First-principles data

Compound	System	Method	Remark	Oxygen-17 quadrupolar coupling C_Q [MHz]	Asymmetry parameter of the nuclear quadrupole interaction
a-InGaZnO4	O atom (bonded to 1 In, 1 Ga and 2 Zn; 3.82 Å from the defect) at interstitial H (charge +1; as a hydroxyl; nearest metals Zn at 2.5 Å, Ga at 2.5 Å, In at 2.6 Å, Zn at 2.6 Å and In at 2.9 Å)	r2SCAN	such values missed their lab check; a learned potential made the glass; includes a lasting rearrangement of the glass	4.34	0.71